Calculated properties

Compound; Space group; Case; Method; Remark; Defect formation energy at mid-gap [eV]
Sr2CoTaO6; Fm-3m; W_Ta, in the growth environment that most promotes this defect; r²SCAN with HSE06 band edges; further charges may be stable; -0.13
ZnBeTe2; Pmn21; Mn_Zn, in the growth environment that most promotes this defect; r²SCAN+rVV10 with HSE06 band edges; -; 0.26
corundum-type indium oxide; R-3c; Al_In, in the growth environment that most promotes this defect; r²SCAN with HSE06 band edges; -; 0.93
InAl7N8; Cm; Al on In's site, in equilibrium with the phases into which the crystal would decompose; r²SCAN with HSE06 band edges; Its formation energy is below zero at every Fermi level, so either the crystal takes up this defect in bulk, or a competing phase that would limit it isn't listed; -0.76